Calculated properties

We ran r2SCAN on r2SCAN+rVV10 geometries on a surface N atom (bonded to 2 Si, and to Hf of the adsorbate; 1.5 Å below the adsorbate-free surface's top heavy atom) beside the adsorbed product of the step N-HfCl2(NH2)* + NH3 → N-HfCl(NH2)2* + HCl (earlier: HfCl4 binds at N-H and loses Cl as HCl, then NH3 replaces the grafted group's Cl with NH2, releasing HCl) on β-Si3N4(0001) (6.0 NH2/nm², 6.0 NH/nm²) (adsorbate coverage of 0.67 per nm²) (remark: the product may have lower forms) and found that its Bader charge of N (ground state) is -2.16 e and its Bader charge of N (with the core hole, counting its charge) is -1.64 e.